formula	space group	case	functional	average volume per atom [Å^3/atom]
MgIn2SeSTe2	P1	P1 atomic arrangement with 67% mixed pairs	DFT (r2SCAN)	31.8